We ran r2SCAN on HSE06 geometries on a Li–N defect pair (Li_Ga–N_O) in beta-Ga₂O₃ (charge state +2, S = 1/2, at the Ga site coordinated by 4 O (mean bond length 1.84 Å) and the O site coordinated by 3 Ga (mean bond length 1.87 Å), approximately C1 symmetry) and found that its total gallium spin population is 0.02 electrons, its total lithium spin population is 0.02 electrons, its total nitrogen spin population is 0.55 electrons and its total oxygen spin population is 0.41 electrons.

When a C atom (in C7H9MgO3; bonded to H, O and 2 C) of the adsorbed product of the step O-Mg(EtCp)* + O3 → O-Mg(EtCpO3)* (earlier: Mg(EtCp)2 binds at O-H and loses EtCp as EtCpH) on silanol-terminated SiO₂ (α-cristobalite, (101) face) with 4.9 single ≡Si–OH sites per nm² (surface coverage 0.61 nm⁻²) is calculated with HSE06 ΔSCF on r2SCAN+rVV10 geometries (remark: not checked against measurements; the product may have lower forms), the core-level C 1s binding-energy shift (relative to C bonded to H, 2 C and Mg in gaseous Mg(EtCp)2, C-C 1.42 Å, C-Mg 2.32 Å) is 1.68 eV.

When the gas-phase dissociation Co(NH2)(iPr-amd)⁻ → Co(NH2)⁻ + iPr-amd (iPr-amd: N,N'-diisopropylacetamidinato) is calculated with ωB97M-V//ωB97X-D3(BJ) (remark: not checked against measurements), the dissociation energy D_0 is 3.53 eV.

We ran DFT-r2SCAN on an In atom (neighbours O at 2.02, 2.06, 2.10, 2.16 and 2.28 Å; nearest metal Ga at 3.11 Å; 2.38 Å from the defect) at an O vacancy (charge +2; the missing O was bonded to 1 In and 2 Ga; nearest metals In at 2.4 Å, Ga at 2.5 Å, Ga at 2.6 Å, Ga at 2.8 Å and Ga at 3.2 Å) in amorphous In-Ga mixed oxide with a molar In-to-Ga ratio of 1:2 (remark: such values missed their lab check, which had only other elements; a learned potential made the glass; includes a lasting rearrangement of the glass) and found that its ¹¹⁵In quadrupolar coupling constant C_Q is -296 MHz and its quadrupole asymmetry parameter η is 0.53.

We ran optB88-vdW//rev-vdW-DF2 on the reaction Rh(C2H4)2(Cp)* → Rh(C2H4)2* + (Cp)* on Rh(111) precovered with 5.1 O per nm² (lateral cell area: 1.57 nm²) (remark: the same calculation in rev-vdW-DF2 missed its lab check on clean surfaces' barriers; the clean surface's value is doubtful; only an estimate, as no saddle converged) and found that its ΔE_TS relative to the clean surface (gas-phase reference for both) is 0.41 eV.

When an orthorhombic (Pca2_1) Hf₀.₅Zr₀.₅O₂(001) ferroelectric capacitor with Ti-terminated TiN(111) electrodes at zero bias (8 cation planes thick, ordered alloy, rock-salt TiN strained to fit the film, single domain, polarization counted from cubic fluorite, with Ge in place of all the outermost cations at its top interface, polarized away from the top interface, at the interface that the polarization points toward) is calculated with r2SCAN+rVV10 (remark: not checked against measurements; an interface reacted; the film became distorted at an interface; the film reconstructed here), the number of contacts per unit area between film Zr and electrode Ti atoms is 13.9 per nm², the smallest interatomic separation between film-side Zr and electrode-side Ti is 2.92 Å and the average Zr(film)–Ti(electrode) contact distance is 3.40 Å.

When a Lu–S defect pair (Lu_Hf–S_O) in baddeleyite-type HfO₂ (charge +3, at a 3-fold site of O, C1 symmetry, local vibrational mode: the 2nd highest of 2, mainly a stretch of O-S) is calculated with DFT-r2SCAN (remark: its lab check passed, but had no case like this; may lie within the host's longitudinal optical band), the vibrational isotope shift Δν in the harmonic approximation with the defect's S changed from ³²S to ³⁴S is -7.0 cm^-1.

When a surface O atom (bonded to H and 2 Al, and to Co of the adsorbate; donating 2 H bonds to O; level with the adsorbate-free surface's top heavy atom) beside the adsorbed product of the step O-H* + CoCp(CO)2 → O-Co(CO)2* + CpH on hydroxyl-covered (0001) face of alpha-Al₂O₃ bearing 15.3 bridged OH groups per square nanometre (surface coverage 0.73 nm⁻²) is calculated with r2SCAN on r2SCAN+rVV10 geometries (remark: the product may have lower forms), the ground-state QTAIM charge of O is -1.42 e and the Bader charge of O with the core hole (hole charge included) is -0.91 e.

When an N vacancy near the interface of Al₀.₅Ga₀.₅N strained in-plane to the GaN(0001) lattice (N-polar (0001̄) GaN/Al₀.₅Ga₀.₅N interface 2, 4.1 Å into the Al₀.₅Ga₀.₅N, site with 2 Al and 2 Ga bonds) is calculated with HISS (remark: one site in one model; a metastable level in HSE06; the same calculation in HSE06 missed its lab check), the energy of the +3/+2 transition level relative to the valence-band edge of GaN is 0.81 eV and the energy of the +2/+1 transition level relative to the valence-band edge of GaN is 0.77 eV.

We ran rev-vdW-DF2 on Al(N(CH₃)₂)3Cl on Al-terminated D0_23 ZrAl₃(110) and found that its shortest bond from adsorbate Al to surface Al is 3.04 Å, its nearest surface Al distance from adsorbate N is 2.03 Å, its longest aluminum-nitrogen bond length in the adsorbate is 2.05 Å, its longest carbon-nitrogen bond length in the adsorbate is 1.50 Å and its d_Al–Cl of the adsorbed species is 2.20 Å.

When one impact of a neutral 5 eV H atom on free h-BN monolayer in vacuum (incident along the normal, aimed at a point 0.1 Å from the highest B atom, on a line that passes 0.10 Å from B at the top and 1.38 Å from N at the top, slab at 0 K) is calculated with r2SCAN molecular dynamics (remark: not checked against measurements; one trajectory, not a mean), the final number of broken substrate bonds is 0.00.

When the reaction S-H* + Si2Cl6 → S-Si(SiCl3)Cl2* + HCl (first ligand exchange; SiCl3 = trichlorosilyl) on zinc-blende ZnS(110), with one H2S for each top Zn, a third of them split into SH and H (1.22 nm² cell) is calculated with RPBE//r2SCAN+rVV10 (remark: not checked against measurements; the reference surface relaxed to a lower form), the ΔE_ads before reaction (negative if bound) is 0.48 eV, the reaction energy with both reactants and products at infinite separation is 0.61 eV, the reaction energy ΔE, separated reactants → separated products, at the most favorable site found is 0.42 eV, the ΔE_rxn from the separated reactants to the adsorbed products, prior to desorption is 0.82 eV and the energy required to desorb the gaseous product is -0.20 eV.

When the reaction CH2CHCH* → CHCHCH* + H* on Al-terminated NiAl(100) is calculated with rev-vdW-DF2 (remark: this method missed its lab check), the activation barrier relative to the adsorbed reactant is 0.88 eV.

We ran transition-state theory with Eckart tunneling on PW6B95-D3(BJ)//ωB97X-D3(BJ) on the homogeneous gas-phase silylation step PtCl₂(CO)₂ + Si₂Cl₆ → Pt(SiCl₃)Cl(CO)₂ + SiCl₄ (remark: not checked against measurements) and found that its log10(k_∞/cm³ molecule⁻¹ s⁻¹) at 100 °C is -40.6, its log10(k_∞/cm³ molecule⁻¹ s⁻¹) at 200 °C is -35.4, its log10(k_∞/cm³ molecule⁻¹ s⁻¹) at 300 °C is -32.0 and its log10(k_∞/cm³ molecule⁻¹ s⁻¹) at 400 °C is -29.5.

When the aqueous conversion of [Sc(C2H5O7P2)(H2O)4] (pentagonal bipyramidal, singlet, ligand bound by 3 phosphoryl O, protonated at alcohol O and phosphoryl O) to [Sc(C2H5O7P2)(H2O)6] (square antiprismatic, singlet, ligand bound by 2 phosphoryl O, protonated at alcohol O and phosphoryl O) (balanced by liquid water; ligand, in any protonation state: 1-hydroxyethane-1,1-diphosphonate) is calculated with PBE0-D3(BJ)/SMD//B3LYP-D4 with no outer waters (remark: not checked against measurements), the standard ΔG at 25 °C is 23.9 kJ/mol.

We ran DFT (LDA) on a perovskite cell of 8 SrTiO₃ units with 4 of its strontium atoms replaced by barium (one quasi-random cell, (111) film at -2% biaxial strain, space group C2/c, pseudocubic axes a ≤ b ≤ c, single domain at 0 K and fixed strain) (remark: the same calculation in r2SCAN+rVV10 missed its lab check; a very soft mode makes the permittivity uncertain normal to the film; functionals disagree over twofold along one direction; functionals disagree on whether it's polar; for one orientation of the dopants; its symmetry isn't settled; omits the quantum motion that keeps real SrTiO3 non-polar) and found that its lower bound on the mean static permittivity is 990, its lower bound on the static permittivity normal to the film is 2300, its lower bound on the static permittivity along a is 1000, its lower bound on the static permittivity along b is 1000 and its lower bound on the static permittivity along c is 970.

When *SiFCH₃ decomposition to *CH₃ + *SiF over the Si-terminated (021) facet of ZrSi₂ (lattice constants c < a < b) is calculated with optB88-vdW//rev-vdW-DF2 (remark: not checked against measurements), the ΔE of reaction with adsorbates at infinite separation is -0.43 eV.

When the reaction SiH3CH3* → SiH2CH3* + H* on Si-terminated Mo3Si(110) precovered with 17.7 F per nm² (1.35 nm² cell) is calculated with optB88-vdW//rev-vdW-DF2 (remark: not checked against measurements; the surface itself rearranges; the layer rearranges into a higher form than its reference, and a lower one may exist; an adsorbed state may be short-lived), the ΔE of reaction with adsorbates at infinite separation is 1.45 eV.

We ran ωB97M-V with measured sublimation enthalpies on the reaction Pt(acac)2(g) + 3/4 (CH3)3CNH2(g) → Pt(s) + 7/4 Hacac(g) + 3/4 CH3C(CH2)NH2(g) + 3/4 C2H4(g) + 1/2 CO(g) (Hacac: acetylacetone (enol), acac: acetylacetonate) (remark: this method missed its lab check) and found that its reaction enthalpy ΔH at T = 298 K is -0.07 eV.

When the gas-phase protolysis TiCl4 + CH3CH2OH → Ti(CH3CH2O)Cl3 + HCl is calculated with r2SCAN-D4//ωB97X-D3(BJ) (remark: the same calculation in ωB97M-V missed its lab check on activation energies), the ΔH‡(298 K) relative to separated reactants on the singlet surface is 2.5 kJ/mol.

We ran HISS on a Hf–W defect pair (Hf_In–W_In) in monoclinic InGaZnO₄ (#10) (ordered cation sublattice, on the In site of 6 O neighbours (2.19 Å mean bond length) and the In site of 6 O neighbours (2.19 Å mean bond length), net spin 1 μB at +3, 2 μB at +2, in a metastable state at +2) (remark: the pair isn't bound at some charges; from an extrapolated curve; such barriers missed their lab check, and real ones can be far lower) and found that its hole capture barrier E_b (classical, CCD, initial charge state q = +2) is 0.94 eV.

When Zn diffusing by the vacancy mechanism in hexagonal HfB₂ (#191) (substituting for Hf, as a complex with a vacant Hf site) is calculated with DFT-r2SCAN (remark: not checked against measurements; may not be converged with the cell's size), the E_b(solute–vacancy), with E_b > 0 for attraction is -0.18 eV.

When an isolated pair of neutral Ta and Pb atoms (lowest electronic state found, classical scattering by the repulsive part of the potential, by centre-of-mass energy) is calculated with scalar-relativistic MP2 (remark: not checked against measurements; less sure, as one determinant describes the pair poorly), the momentum-transfer cross section at 100 eV is 5.94 Å² and the momentum-transfer cross section at 300 eV is 3.88 Å².

We ran RPBE on a Si dangling bond (backed by one Ge, one O and one Si) near the interface of SiO2 on Si0.5Ge0.5(001) strained to Si (0.7 Å into the Si0.5Ge0.5 from interface 2, total charge 0, reaction: Si• + HF → Si-F + H) (remark: one path at one site in one model; the released atom ends up bonded, not free; an end point may not be fully relaxed; the path dips below its start; the path dips below its end; not checked against measurements) and found that its energy change of the reaction (products minus reactants) is -0.99 eV.

When the reaction CHNH* → CNH* + H* on Al/Cu-terminated θ-CuAl2(101) is calculated with optB88-vdW//rev-vdW-DF2 (remark: the same calculation in rev-vdW-DF2 missed its lab check), the activation barrier relative to the adsorbed reactant is 1.72 eV.

When the reaction Et* + H* → C2H6 (ligand's removal by adsorbed hydrogen; following C2H6 → Et* + H*) on bare Al(111) facet (lateral cell area of 1.10 nm²) is calculated with RPBE//r2SCAN+rVV10 (remark: not checked against measurements), the ΔE_rxn (separated products) is -1.24 eV, the reaction energy to the adsorbed products, before desorption is -1.16 eV and the energy required to desorb the gaseous product is -0.07 eV.

When the O atom (of those within 4 Å) whose 1s level changes most at an O vacancy (charge 0) in a-In–Ga–Zn–O with cation ratio In:Ga:Zn = 1:1:2 is calculated with HSE06 ΔSCF on r2SCAN geometries (remark: not checked against measurements; a learned potential made the glass; some sites may ionize in a larger cell; some sites aren't minima in HSE06; some sites include a lasting rearrangement of the glass), the mean O 1s binding energy of the 3 sites bound to 1 In, 1 Ga and 1 Zn minus that of all O atoms in the defect-free film is -0.17 eV and the mean O 1s binding energy of the 7 sites bound to 1 In, 1 Ga and 2 Zn minus that of all O atoms in the defect-free film is 0.04 eV.

We ran rev-vdW-DF2 on SiF adsorbed on the Si-terminated (112) surface of tetragonal WSi₂ precovered with Si at 16.9 nm⁻² (lateral cell area: 1.24 nm²) (remark: the surface itself rearranges; the layer rearranges into a lower form than its reference) and found that its net atoms-in-molecules (AIM) charge of the adsorbate is -0.10 e, its change in surface work function after adsorption is 0.17 eV and its largest harmonic frequency of the adsorbed species is 794 cm^-1.

When gaseous PCl2(NCO) (name: dichloro(isocyanato)phosphine) is calculated with binary-encounter-Bethe (BEB) theory on G0W0 levels//ωB97X-D3(BJ) (remark: not checked against measurements), the electron energy at which the ionization cross section peaks is 76 eV.

We ran HSE06 on r2SCAN+rVV10 geometries on polar o-HfO₂ with 6.25% of the cations replaced by Ca and 3.12% of the O sites left vacant as compensation (epitaxially strained to the (111) plane of the polar phase at -2% biaxial strain, in its own lowest-energy orientation, single Hf₃₀Ca₂O₆₂ SQS) (remark: not checked against measurements) and found that its top of the occupied states relative to that of the polar orthorhombic Pca2_1 film, anion-aligned is 0.00 eV and its CBO with respect to the polar Pca21 film, aligned at the anions is 0.00 eV.

We ran DFT-HSE06 on substitutional In in cubic C (#227) (+1 charge state, spin-1, near-C_3v symmetry) and found that its total carbon spin population is 1.85 electrons and its total indium spin population is 0.15 electrons.

We ran DFT (LDA) on zb-ZnO:Li,Al with Li on 16.7% and Al on 16.7% of cation sites (unstressed, disorder represented by a single Zn₃₂Li₈Al₈O₄₈ quasirandom cell) (remark: not checked against measurements) and found that its relative energy with respect to the wurtzite phase is -8.2 meV per formula unit.